DFT results

formula, symmetry, method, average electron effective mass [m_0]
ZnNiMnO(PO4)2, "Pnma, #62", r2SCAN+U, 1.00
osmium oxide pentafluoride, "Pnma, #62", r2SCAN+rVV10, 12.00
platinum indium oxide (PtIn8O8), "Fm-3m, #225", r2SCAN meta-GGA, 0.14
CaY2Si2S8, "Cc, #9", r2SCAN meta-GGA, 4.70
sodium orthogermanate, "P-1, #2", r2SCAN meta-GGA, 0.43
CeGdCl3, C2/m, r2SCAN+U, 28.00
Na3YIn2O6, C2/m, r2SCAN meta-GGA, 0.36
rubidium bismuth mercury fluoride (RbBiHgF6), "P312, #149", r2SCAN meta-GGA, 8.00
calcium manganese oxide (Ca3Mn2O6), "I4/mmm, #139", r2SCAN+U, 1.10
praseodymium zirconate, "Fd-3m, #227", r2SCAN meta-GGA, 0.88
paraelectric lead bismuth niobate, -, r2SCAN meta-GGA, 0.48
rubidium potassium aluminum phosphide (RbK2AlP2), "Ibam, #72", r2SCAN+rVV10, 0.27